Q: What does PBEsol give for Ta2Nb2CrN5 [No. 187]?
A: The E_form is -1.2 eV atom⁻¹.

Task: estimate the PET-OMat-S (machine-learned potential) result for NbWAl10 [No. 149].
Answer: E_form -0.2 eV atom⁻¹

Task: estimate the r2SCAN+rVV10 result for CaTi2In4 [I4/mmm].
Answer: E_form -0.4 eV atom⁻¹

Task: estimate the r2SCAN+SOC result for YAlC [No. 63] (remark: doubtful: it includes the strain energy of another functional's geometry).
Answer: E_form -0.6 eV atom⁻¹

Q: What does RPA@r2SCAN give for Sb2Au2Sn [No. 156]?
A: The E_form is 0.1 eV atom⁻¹.

Task: estimate the rVV10 result for Sr2TeI2 [No. 166].
Answer: E_form -1.9 eV atom⁻¹

Q: What does MACE-MPA-0 (machine-learned potential) give for ordered Zr0.5Hf0.5WC2 [No. 12]?
A: The E_form is -0.5 eV atom⁻¹.

Task: estimate the LAK result for TlSr2BiO5 [No. 71].
Answer: E_form -2.0 eV atom⁻¹

Q: What does PBEsol+SOC give for Pt6Al8Si [No. 148]?
A: The E_form is -0.9 eV atom⁻¹.

Q: What does PET-OMAD-S (machine-learned potential) give for Zr4Ag [C2/m]?
A: The E_form is 0.0 eV atom⁻¹.

Task: estimate the SevenNet-0 (machine-learned potential) result for Pt3Ni2GeSi4 [No. 38] (remark: doubtful: it relaxed to a cell whose proportions differ from the given one's by over 8%).
Answer: E_form -0.5 eV atom⁻¹

Q: What does HSE06 give for YPt2Ge2 [No. 139]?
A: The E_form is -1.0 eV atom⁻¹.

Q: What does vdW-DF give for Fe3N2 [No. 139] (spins ferromagnetic) (remark: doubtful: it includes the strain energy of another functional's geometry)?
A: The E_form is -0.1 eV atom⁻¹.

Task: estimate the r2SCAN result for ZnAl4As4S [No. 160].
Answer: E_form -0.7 eV atom⁻¹

Q: What does r2SCAN give for ordered YSc0.5In0.5N2 [No. 25]?
A: The E_form is -1.5 eV atom⁻¹.

Q: What does HSE06 give for PdCo2Pt5Ni2 [No. 10] (remark: doubtful)?
A: The E_form is -0.4 eV atom⁻¹.